crystal; symmetry; method; L* value; CIELAB red-green coordinate a*; b* value; C*
α-YC2; -; r2SCAN; 97; -3; 11; 12
orthorhombic WMnCoIr; Pmmm, #47; r2SCAN; 83; -1; 1; 1